[HISS] N on O's site near the interface of amorphous Al2O3 on bixbyite In2O3(001), 2.5 Å into the bixbyite In2O3 from interface 1 (remark: one site in one model; the same calculation in HSE06 missed its lab check): E(+3/0) − E_V in bixbyite In2O3 = 2.07 eV, E(0/-1) − E_V in bixbyite In2O3 = 2.50 eV